First-principles data

When the (001) surface of BaCrF5 in P212121 is calculated with r²SCAN+U, the ionization energy is 5.86 eV.
We ran r²SCAN on Hg1 Rb2 Sn1 Te4 in No. 121 and found that its ΔE$_{f}$ is -0.71 eV per atom.
We ran r²SCAN on Pr$_{12}$Ni$_{6}$Tl in Im$\bar{3}$ and found that its B$_{0}$ is 48 GPa.
When PbTaSe$_{2}$ in P$\bar{6}$m2 is calculated with r²SCAN, the crystallographic density D$_{x}$ is 9.23 g/cc, the energy above the lowest-energy combination of other phases is -19 meV/atom and the total density of states (TDOS) at E$_{F}$ is 0.44 per eV per atom.
When Ca$_{5}$Cu$_{6}$O$_{12}$ in P2/c is calculated with r²SCAN, the crystallographic density D$_{x}$ is 4.58 g/cc, the energy above the lowest-energy combination of other phases is 14 meV/atom and the cohesive energy is 4.79 eV per atom.
We ran r²SCAN on SrLaIn in Pnma and found that its ΔE$_{f}$ is -0.50 eV per atom.
When the (001) surface plane of Co$_{2}$Sn in Cmcm is calculated with r²SCAN, the surface energy σ is 0.81 J m⁻².
When UCo$_{5}$ in F$\bar{4}$3m is calculated with r²SCAN, the total magnetic moment per atom is 0.85 Bohr magnetons per atom.
When Ba4Bi2O in I4/mmm (gap: HSE06, wavelength: 589, thickness: 500) is calculated with HSE06 (with r²SCAN's spin-orbit coupling added), the calculated E$_{g}$ (with SOC) is 0.54 eV and the calculated lowest direct gap minus fundamental gap (SOC included) is 0.00 eV.
When Ta$_{6}$Co$_{16}$Ge$_{7}$ in Fm$\bar{3}$m is calculated with r²SCAN, the B$_{0}$ is 221 GPa.
We ran r²SCAN+U on NaCaMnO4 in Cmcm and found that its total magnetic moment per atom is 0.00 Bohr magnetons per atom.
When Y$_{4}$Ni$_{3}$Pb$_{4}$ in R3 (double counting: fixed, kelvin: 600) is calculated with PBEsol+DMFT at 600 K with a fixed double counting, paramagnetic, the paramagnetic DMFT band gap is 0.0 eV, the m*/m$_{band}$ (DMFT) is 1.12, the DMFT-calculated electronic heat capacity coefficient per f.u. is 19.4 mJ/(mol K²), the largest screened local moment along one axis from paramagnetic DMFT is 0.10 μ_B and the largest single-axis instantaneous local moment from dynamical mean-field theory is 1.00 μ_B.
We ran r²SCAN+rVV10 on CuAuSn in I4/mmm and found that its shear modulus G is 36.6 GPa and its Young's modulus is 99 GPa.
When bixbyite-type thallium sesquioxide is calculated with r²SCAN, the ΔE$_{f}$ is -0.78 eV per atom. When it is measured, the formation enthalpy is -390.37 kJ/mol (298 K).
We ran r²SCAN on the (120) surface plane of Cu$_{4}$S$_{3}$Br in Pmn2$_{1}$ and found that its electron work function is 5.90 eV.
We ran r²SCAN on the (20$\bar{1}$) surface plane of dilead trioxide (Pb$_{2}$O$_{3}$) in P2$_{1}$/c and found that its surface energy σ is 0.51 J m⁻².